α-quartz SiO2(0001) (bare, siloxane-bridged surface, no silanols), etch step (*O)SiF3 + Cl2(g) → *OCl + SiClF3(g) (Cl2 breaking the last Si-O back bond; once the site has reacted with 3 HF), lateral cell size: 1.44 nm²; transition-state theory on HSE06-D3(BJ)//r²SCAN+rVV10 (remark: r2SCAN+rVV10 missed its lab check on barriers; a lower path may exist); common logarithm of the rate in s⁻¹ per empty site for crossing the barrier from the gas at 1 Torr and 25 °C: -46.2; common logarithm of the rate in s⁻¹ per empty site for crossing the barrier from the gas at 1 Torr and 250 °C: -25.5; common logarithm of the rate in s⁻¹ per empty site for crossing the barrier from the gas at 1 Torr and 600 °C: -14.4; log10(k/s⁻¹) for barrier crossing from the adsorbed state at 25 °C: -40.3; log10(k/s⁻¹) for barrier crossing from the adsorbed state at 250 °C: -18.3; log10(k/s⁻¹) for barrier crossing from the adsorbed state at 600 °C: -6.5